{"formula": "GeNb2GaSb2", "sg": "P-4m2", "xc": "PBEsol", "wavenumber of the lowest-lying optical phonon at the Brillouin zone centre (negative if imaginary) [cm⁻¹]": 110.6}
{"formula": "α-oxygen (O)", "case": "at a pressure of 3 GPa", "xc": "rev-vdW-DF2", "wavenumber of the lowest-lying optical phonon at the Brillouin zone centre (negative if imaginary) [cm⁻¹]": 47.40}
{"formula": "Sr4AsI5", "sg": "C2/m", "xc": "HSE06", "wavenumber of the lowest-lying optical phonon at the Brillouin zone centre (negative if imaginary) [cm⁻¹]": 27.51}
{"formula": "gallium telluride Ga2Te5", "sg": "I4/m", "xc": "HSE06", "wavenumber of the lowest-lying optical phonon at the Brillouin zone centre (negative if imaginary) [cm⁻¹]": 64.25}
{"formula": "BaZnAl3 intermetallic", "sg": "I4mm", "xc": "PBEsol", "wavenumber of the lowest-lying optical phonon at the Brillouin zone centre (negative if imaginary) [cm⁻¹]": 103.3, "phonon-limited basal-plane resistivity at 300 K [micro-ohm cm]": 16.01, "phonon contribution to the c-axis resistivity at 300 K [micro-ohm cm]": 30.52, "electron-phonon coupling constant λ": 0.352, "electron mean free path (EMFP) at 300 K [nm]": 10.21}
{"formula": "1T-NbTe2", "sg": "P-3m1", "xc": "r2SCAN+D3(BJ)", "wavenumber of the lowest-lying optical phonon at the Brillouin zone centre (negative if imaginary) [cm⁻¹]": 112.2}
{"formula": "FeSi-type RuGe", "xc": "BEEF-vdW", "wavenumber of the lowest-lying optical phonon at the Brillouin zone centre (negative if imaginary) [cm⁻¹]": 114.8}
{"formula": "ZnTlAs3O6", "sg": "R3", "xc": "HSE06", "wavenumber of the lowest-lying optical phonon at the Brillouin zone centre (negative if imaginary) [cm⁻¹]": 33.71}